HfO2, PKA on the Hf sublattice, monoclinic baddeleyite structure, axes a < b < c, β = 99°, bonded to 7 O, 192-atom cell at 0 K, kicked about 3° off [-100], 46° from pointing at a bonded neighbour, on a line that passes 0.9 Å from the O atom 3.4 Å ahead | r2SCAN molecular dynamics (remark: this method missed its lab check in oxides) | threshold displacement energy (for any lasting damage) 44.8 eV | threshold displacement energy (for a Frenkel pair, not necessarily of the struck atom) 44.8 eV
CHCOH(ads) → CCOH(ads) + H(ads) on RuAl(110) with mixed Al/Ru termination | harmonic transition-state theory on rev-vdW-DF2 (remark: this method missed its lab check on barriers) | log10 of the forward rate constant in s⁻¹ (200 °C) 5.3 | log10 of the forward rate constant in s⁻¹ (300 °C) 6.8 | log10 of the forward rate constant in s⁻¹ (400 °C) 7.9 | log10 of the backward rate constant in s⁻¹ (300 °C, per site at unit coverages) 7.2 | log10 of the reaction probability per collision from the gas (300 °C) 0.0